DFT results

[vdW-DF-cx] SrNb2Se6 in P-31m: atomic volume = 28 Å3/atom